Computed values

When trigonal MgZnPd6Cu4 in P-3m1 (superlattice with 1/1 periodicity) is calculated with LAK (remark: doubtful: it includes the strain energy of another functional's geometry), the E_form is -0.31 eV atom⁻¹.
We ran WC on tetragonal SnMoO4 in I41md (remark: doubtful: it includes the strain energy of another functional's geometry) and found that its E_form is -1.73 eV atom⁻¹.